Computed values

Task: estimate the rev-vdW-DF2 result for the band of the bend of CH bonded to two C and Hf (the 5th highest in wavenumber of 6 such; 4 modes per cell) at the reacting site after the step O-H* + HfCp2Me2 → O-Hf(C5H5)2Me* + CH4 on alpha-cristobalite SiO2 (101) surface carrying 4.9 × 10¹⁴ single silanols/cm² (1.6 nm² cell) (remark: such values missed their lab check in r2SCAN+rVV10; the product may have lower forms).
Answer: harmonic freq. (intensity-weighted avg.) 899 1/cm

Q: What does PBEsol at r²SCAN's lattice give for a Ge-for-Zr substitution next to a N-for-O substitution (GeZr–NO) in monoclinic ZrO2 in P21/c, #14 (charge +4, at a 3-fold site of O, C1 symmetry, local vibrational mode: the 2nd highest of 2, mainly a stretch of O-N) (remark: its lab check passed, but had no case like this)?
A: The harmonic frequency ω is 1044 1/cm.

Q: What does GGA-PBEsol give for the band of the bend of OH bonded to two Hf (mixed with the antisymmetric Hf-O stretch of O bonded to three Hf; the 4th highest in wavenumber of 4 such; one mode per cell) at the reacting site after the step O-H* + O-HfCl3* → (O)2HfCl2* + HCl (earlier: HfCl4 binds at O-H and loses Cl as HCl; one surface proton had also moved) on hydroxylated m-HfO2(001) surface at a bridging OH coverage of 7.6 nm⁻² (1.1 nm² cell) (remark: such values missed their lab check in r2SCAN+rVV10; the product may have lower forms)?
A: The harmonic frequency ω is 730 1/cm.

Task: estimate the rev-vdW-DF2 result for the band of the Si-H stretch of SiH bonded to B, two Si and Sn (one mode per cell) at the reacting site after the step BH3(g) → BH2* + H* (at the two atoms of one dimer (bare Si and bare Sn)) on bare Si(001)-2×1 (2.4 nm² cell) (remark: the product may have lower forms).
Answer: harmonic frequency ω 1990 1/cm

Q: What does rev-vdW-DF2 give for the band of the antisymmetric Ti-N stretch of N bonded to Mo and five Ti (the lower in wavenumber of 2 such; one mode per cell) at the reacting site after the step MoO2Cl2 → MoO2Cl* + Cl* on uncovered TiN(100) (1.2 nm² cell) (remark: such values missed their lab check in r2SCAN+rVV10; the product may have lower forms)?
A: The harmonic frequency ω is 522 1/cm.

Task: estimate the HSE06 at r²SCAN's lattice result for a N-for-Te substitution next to a Te-site vacancy (NTe–VTe) in zinc-blende ZnTe (charge +1, Cs symmetry, local vibrational mode: the highest of 6 found about its light atoms, mainly a stretch of Zn-N) (remark: the structure may be metastable in r2SCAN; further local modes may be missing).
Answer: harmonic mode frequency ω (64-site supercell, Brillouin zone sampled at one point) 581 1/cm

Q: What does PBEsol at r²SCAN's lattice give for an Al-for-Si substitution next to a C-site vacancy (AlSi–VC) in 4H-SiC in P63mc, #186 (4H polytype, charge -2, Cs symmetry, local vibrational mode: the highest of 3, mostly of atoms other than the defect's Al, in a phonon gap) (remark: its lab check passed, but had no case like this)?
A: The harmonic frequency ω is 689 1/cm.

Q: What does GGA-PBEsol give for the band of the O-H stretch of hydrogen-bonded OH bonded to Al, Ga and In (one mode per cell) at the reacting site after the step O-H* + O-AlMe2* → (O)2AlMe* + CH4 (earlier: AlMe3 monomer binds at O-H and loses Me as CH4) on amorphous InGaZnO4 with 6.9 OH per nm² (1.2 nm² cell) (remark: such values missed their lab check in r2SCAN+rVV10; one small patch, and a learned potential made the glass; another conformer than in r2SCAN+rVV10; the product may have lower forms)?
A: The harmonic frequency ω is 2935 1/cm.

Q: What does GGA-PBEsol give for the band of the bend of NH bonded to two Si (the 2nd highest in wavenumber of 4 such; one mode per cell) at the reacting site after the step N-H* + SiCl4 → N-SiCl3* + HCl on (0001) surface of β-Si3N4 bearing 6.0 NH2 and 6.0 NH per square nanometer (1.5 nm² cell) (remark: such values missed their lab check in r2SCAN+rVV10; the product may have lower forms)?
A: The harmonic frequency ω is 1203 1/cm.

Task: estimate the GGA-PBEsol result for the band of the umbrella of CH3 bonded to O (one mode per cell) at the reacting site before the step OMe* → H2C=O* + H* (earlier: OMe is adsorbed alone) on Ru(0001) (clean) (1.0 nm² cell) (remark: such values missed their lab check in r2SCAN+rVV10).
Answer: harmonic frequency ω 1376 1/cm

Task: estimate the GGA-PBEsol result for the band of the antisymmetric C-H stretch of CH3 bonded to Si (6 modes per cell) at the reacting site before the step O-SiMe3* + AlMe3 → O-AlMe2* + SiMe4 (earlier: SiMe3(NMe2) binds at O-H and loses NMe2 as HNMe2) on hydroxylated α-Al2O3(0001) with a bridging OH density of 15.3 nm⁻² (1.4 nm² cell) (remark: such values missed their lab check in r2SCAN+rVV10).
Answer: harmonic freq. (intensity-weighted avg.) 3024 1/cm

Q: What does r²SCAN give for B on Ga's site next to interstitial Li in wurtzite GaN in P63mc (charge +1, Cs symmetry, local vibrational mode: the highest of 9)?
A: The harmonic frequency ω is 864 1/cm, the harmonic vibrational wavenumber after ⁷Li → ⁶Li substitution of the defect Li atom is 867 1/cm, the mode wavenumber in the harmonic approximation (defect B as B-10 rather than B-11) is 892 1/cm and the harmonic vibrational frequency with one ¹⁴N atom 1.58 Å from the defect's B replaced by ¹⁵N is 860 1/cm.